{"compound": "KRh2P2 (potassium rhodium phosphide)", "space_group": "I4/mmm, no. 139", "system": "cell and coordinates from the r²SCAN meta-GGA", "method": "r²SCAN", "ballistic conductance per unit area across the (001) plane [×10¹⁵ S/m²]": 0.0712, "ballistic conductance per unit area across the (100) plane [×10¹⁵ S/m²]": 0.390, "ballistic conductance per unit area across the (110) plane [×10¹⁵ S/m²]": 0.384, "ballistic conductance per unit area across the (101) plane [×10¹⁵ S/m²]": 0.374, "ballistic conductance per unit area across the (111) plane [×10¹⁵ S/m²]": 0.376}
{"compound": "pristine W(110)", "system": "reaction [CH2O]* + Hf(MeCp)2Me(OMe) → Me* + [CH2O]Hf(MeCp)2(OMe)* (Hf(MeCp)2Me(OMe) = methoxo(methyl)bis(methylcyclopentadienyl)hafnium) at a full inhibitor layer of trimethoxy(propyl)silane (bound by Si(nPr)(OMe)3 → SiC5H13O2* + CH2O* + ½ H2; 2.0 per nm²), 1.48 nm² periodic slab, gas held at 10 Pa", "method": "transition-state theory on rev-vdW-DF2//r2SCAN+rVV10", "remark": "not checked against measurements; from a constrained structure, not a true saddle; the product can fall back, so it assumes a further step that takes 1 s; with estimated vibrations", "log₁₀ of the net reaction rate per surface site (s⁻¹) at 150 °C, side reactions ignored": -17.3, "log₁₀ of the net reaction rate per surface site (s⁻¹) at 250 °C, side reactions ignored": -17.2, "log₁₀ of the net reaction rate per surface site (s⁻¹) at 350 °C, side reactions ignored": -17.2}
{"compound": "hafnon (hafnium orthosilicate)", "system": "silicon monovacancy, charge -3, spin 1/2, about Cs symmetry, nucleus: O with 2 Hf at 2.05 to 2.13 Å and 1 O at 2.22 Å, with the most spin", "method": "r2SCAN on HSE06 geometries", "remark": "this charge is never the stable one; in a test radical the isotropic part was over 25% off the all-electron value", "isotropic part of the ¹⁷O hyperfine tensor [MHz]": -119, "¹⁷O axial hyperfine parameter b with A∥ = a + 2b [MHz]": -127}
{"compound": "wurtzite-structure GaN with 50% of its cation sites occupied by Er", "system": "stress-free, single Ga24Er24N48 special quasirandom structure, lowest-barrier path found without constraints for polarization reversal in 48 formula units", "method": "HSE06 on r2SCAN+rVV10 geometries", "remark": "the saddle is unconfirmed; 4f levels left out", "calculated energy gap (at the transition state) [eV]": 2.54}
{"compound": "bare Ru(0001)", "system": "reaction Ru(dmbd)(CO)3 → C9H9O3Ru* + H* (by C-H scission; Ru(dmbd)(CO)3 = tricarbonyl(2,3-dimethylbutadiene)ruthenium) at a full inhibitor layer of 3-hexyne (bound by hexyne → C6H9* + ½ H2; 3.2 per nm²), less one molecule per cell,, 1.57 nm² cell, gas at 10 Pa", "method": "transition-state theory on optB88-vdW//r2SCAN+rVV10", "remark": "not checked against measurements; a product has no bond to the surface, and might desorb; assumes that the H is carried off; with estimated vibrations", "log₁₀ of the net reaction rate per surface site (s⁻¹) at 150 °C, side reactions ignored": -12.9, "log₁₀ of the net reaction rate per surface site (s⁻¹) at 250 °C, side reactions ignored": -11.0, "log₁₀ of the net reaction rate per surface site (s⁻¹) at 350 °C, side reactions ignored": -9.7}
{"compound": "cubic boron nitride", "system": "sodium replacing boron, net charge: +1, number of unpaired electrons: 3", "method": "r²SCAN", "Na displacement from the ideal lattice site [Å]": 0.04}
{"compound": "scandium trialuminide", "space_group": "Pm-3m, no. 221", "system": "O atoms randomly occupying interstitial sites, c = 2.9/100 per lattice site, no phonons, direction-averaged", "method": "PBEsol + Kubo-Greenwood", "remark": "not checked against measurements", "electrical resistivity in the T → 0 limit [uOhm cm]": 43.2, "residual resistivity per unit defect concentration [μΩ cm per % of sites]": 15}
{"compound": "vacant O site in amorphous In–Ga–Zn oxide (In:Ga:Zn = 1:1:4)", "system": "E_F = E_CBM, μ = ½E(O2)", "method": "HSE06 (relaxed in HSE06)", "remark": "a learned potential made the glass; not checked against measurements", "standard deviation across samples of the minimum formation energy plus long-range diffusion barrier, charge +2 [eV]": 0.16}
{"compound": "gas-phase dissociation TaCl4(OPh)⁺ → TaCl3(OPh)⁺ + Cl", "method": "ωB97M-V//ωB97X-D3(BJ)", "remark": "not checked against measurements", "ΔE_diss(0 K) [eV]": 1.95}
{"compound": "interstitial C at the metastable form of the coincidence interface of Si-terminated NiSi2(111) with N-terminated TiN(111)", "system": "one impurity atom per 0.88 nm², near-coincidence match of 7:12 surface cells, in-plane rotation 10.9°, misfit accommodated by straining TiN -2.8% and -2.8%", "method": "PBEsol", "remark": "the same calculation in r2SCAN missed its lab check; an idealized interface, with no sites tried inside the TiN; the clean interface may be only metastable; the conductor would break within itself first; the fracture surfaces are metastable", "change in Griffith work of interfacial separation per solute atom (Rice-Wang, negative if embrittling), solute on the NiSi2 fracture surface [eV]": 0.58}
{"compound": "Si0.5Ge0.5(100)-(2×1) with the dangling bond of every dimer atom saturated by one H", "system": "N atom (in C5H9N2, which has no bond to the surface; bonded to 3 C; one of 2 alike) of reacted 1,3-dimethylimidazol-2-ylidene (turned into C5H9N2 (with H from the slab, with no bond to the surface)), 0.82 nm⁻² coverage", "method": "r2SCAN ΔSCF on r2SCAN+rVV10 geometries", "remark": "not checked against measurements; one random arrangement of the alloy; other products may be lower", "initial-state part of the N 1s shift (relative to N bonded to 3 C in gaseous IMe) [eV]": 1.30}
{"compound": "Ti-terminated C49 TiSi2(010) / 4 atomic planes of hcp Ru(0001) / Ti-terminated C49 TiSi2(010) junction", "system": "bottom-to-top order, 6:12:6 commensurate interface supercell (surface cells per layer), max. strain 2.4%, layer-to-layer twist of close-packed rows 13°, then 13°", "method": "PBEsol", "remark": "the same calculation in r2SCAN missed its lab check; an idealized interface", "work of adhesion (W_adh) of the upper TiSi2 to the Ru interlayer [J/m²]": 4.28}
{"compound": "thermal-mode ALD of IrAl, step 1 Ir(CH2CHCH2)(CO)3, step 2 Al(CH3)2Cl, step 3 H2, on the IrAl(110) growth surface with both Al and Ir in the terminating layer", "system": "doses: 10 Pa for 2 s then 100 Pa for 10 s then 100 Pa for 10 s, with 5 s purges", "method": "a mean-field microkinetic model on RPBE//rev-vdW-DF2 (worse than guessing on published processes)", "remark": "this model missed its lab check; growth from the precursor alone may be false; the model has no sink for the precursor's carbon, so any that stays limits growth; self-limited growth", "net Al deposition per ALD cycle at 300 °C [atoms/nm²]": 4.2, "net Ir deposition per ALD cycle at 300 °C [atoms/nm²]": 4.2}
{"compound": "dissociation of adsorbed SiH3F into adsorbed SiH3 and an adsorbed F atom on Si-terminated PtSi(011) (axes b < a < c)", "method": "r2SCAN+rVV10//rev-vdW-DF2", "remark": "the same calculation in rev-vdW-DF2 missed its lab check", "energy barrier for the surface reaction from the adsorbed initial state [eV]": 0.49, "transition-state energy relative to the gas-phase reactant [eV]": 0.21}
{"compound": "free-standing (110)-cut membrane of rutile-structured SnO2 (P42/mnm) comprising 5 cationic layers", "system": "no adsorbates", "method": "PBEsol on r2SCAN+rVV10 geometries", "remark": "not checked against measurements", "surface energy γ (mean of both faces) [J/m²]": 1.18, "total energy referenced to the bulk rutile structure (space group P42/mnm) [meV per cation]": 315.7, "absolute electrostatic potential energy difference between the vacuum regions on either side of the slab [eV]": 0.00}
{"compound": "amorphous gallium-zinc oxide (2:1 Ga:Zn)", "system": "Ga atom (bonded to 5 O; 3.84 Å from the defect) at an O vacancy holding two H (charge +2; as one H on metal and a hydroxyl; the missing O was bonded to 3 Ga; nearest metals Ga at 1.6 Å, Ga at 2.0 Å, Ga at 2.3 Å, Zn at 3.1 Å and Ga at 3.2 Å)", "method": "LAK on r2SCAN geometries", "remark": "such values missed their lab check; a learned potential made the glass", "⁷¹Ga C_Q [MHz]": -18.9}